Computed values

* HfZrNbN₃ (hafnium zirconium niobium nitride) (P3m1, no. 156): PW91 mean atomic volume 11.6 A^3/atom